formula; case; theory; remark; total electron-impact ionization cross section Q_ion(15 eV) [Å²]; total electron-impact ionization cross section Q_ion(20 eV) [Å²]; total electron-impact ionization cross section Q_ion(30 eV) [Å²]; total electron-impact ionization cross section Q_ion(50 eV) [Å²]; total electron-impact ionization cross section Q_ion(70 eV) [Å²]; total electron-impact ionization cross section Q_ion(100 eV) [Å²]
gaseous TaF2Cl3; name: trichlorodifluorotantalum; binary-encounter-Bethe (BEB) theory on G0W0 levels//ωB97X-D3(BJ); not checked against measurements; 1.07; 4.61; 9.75; 14.2; 15.5; 15.4